Compound  Symmetry  System  Method  Remark  Axial ⁴⁷Ti hyperfine coupling b (A∥ = a + 2b) [MHz]
2H-AlN  -  defect pair of a substitutional titanium impurity at the aluminum site and a substitutional zirconium impurity at the aluminum site ($\mathrm{Ti_{Al}}$–$\mathrm{Zr_{Al}}$), charge +1, spin 1/2, about Cs symmetry, nucleus: Ti with 4 N at 1.94 to 2.07 Å, part of the defect and with the most spin  DD-PBE0 on HSE06 geometries  transition-metal guests' couplings missed their lab check; the orbital term is left out, and may be large  14.2
tetragonal SrTiO3  I4/mcm  W on Ti's site, charge +1, spin 1/2, about C1 symmetry, nucleus: Ti with 6 O at 1.88 to 2.03 Å, 3.95 Å from the atom with the most spin  DD-PBE0 on HSE06 geometries  hardly checked against measurements for such a metal; some of the distortion may be the host's own; the orbital term is left out, and may be large  1.19